When O4 Si1 Sn1 [Cmmm] (+1.6% biaxial strain in the (001) plane) is calculated with r²SCAN+D3(BJ), the atomic volume is 10.0 Å³ per atom.
When Ge2 Sn1 [C2/m] (+3% biaxial strain in the (001) plane) is calculated with MACE-MPA-0 (machine-learned potential), the atomic volume is 27.9 Å³ per atom.